CsCl-type RuSi(110) with one adsorbed F atom per cell, 96 Å² surface cell / DFT-r2SCAN / mean length of the Si–F bonds joining the added atoms to the substrate 1.62 Å